First-principles data

At the transition-state theory on r2SCAN+rVV10 (no better than guessing on published processes) level, the initial uptake of bis(cyclopentadienyl)dihydridomolybdenum after the inhibitor acetylacetone (enol) (100 Pa; a layer with a one-molecule gap in each cell wherever it stays) on clean W(110) vs. a-Si3N4, σ(NH2) = 4.3 nm⁻², σ(NH) = 4.3 nm⁻² (p_precursor = 10 Pa) (remark: this method missed its lab check on sticking probabilities; first steps on ideal surfaces, not a film's selectivity; one patch of a glass that a learned potential made; the slab has a lower form; this approach missed its lab check on selectivity; uptake on W(110) may be too high) shows a log10(R_W(110)/R_Si3N4) for uptake at 150 °C of 21.8, a log10(R_W(110)/R_Si3N4) for uptake at 250 °C of 18.7 and a log10(R_W(110)/R_Si3N4) for uptake at 350 °C of 16.6.